rev-vdW-DF2//r²SCAN+rVV10 gives the reaction O-WCl4* + NH3 → O-WCl3(NH2)* + HCl (co-reactant's ligand exchange; following O-H* + WCl5 → O-WCl4* + HCl; the grafted W is bonded to one O and one OH of the surface) on α-cristobalite SiO2(101) with 4.9 single silanols per nm² (1.63 nm² cell) (remark: not checked against measurements) an adsorption energy before reaction (negative if bound) of -1.58 eV, a reaction energy (from the separated reactants to the separated products) of 0.13 eV, a reaction energy (from the separated reactants to the separated products, at the best site found) of 0.04 eV, a reaction energy (from the separated reactants to the adsorbed products, before desorption) of -0.35 eV and a desorption energy of the gaseous product of 0.48 eV.
r²SCAN+rVV10 gives the etch step (*Ge)2(*GeCl)GeCl + Cl2(g) → (*Ge)(*GeCl)GeCl2 + *GeCl (Cl2 breaking the Ge-Ge back bond) on Ge(100)-(2×1) slab fully Cl-capped at the dimers, one Cl per dimer atom (1.28 nm² cell) (remark: not checked against measurements) an adsorption energy before reaction (negative if bound) of -0.19 eV and a reaction energy (from the separated reactants to the product) of -1.59 eV.
RPBE//r²SCAN+rVV10 gives the etch step (*Si)2(*SiCl)SnCl + Cl2(g) → (*Si)2SnCl2 + *SiCl2 (Cl2 breaking the Sn-Si dimer bond; Sn in place of the reacting Si atom) on Si(100)-(2×1), with one Cl on each dimer atom (1.18 nm² cell) (remark: not checked against measurements) an adsorption energy before reaction (negative if bound) of 0.13 eV and a reaction energy (from the separated reactants to the product, at the best site found) of -0.46 eV.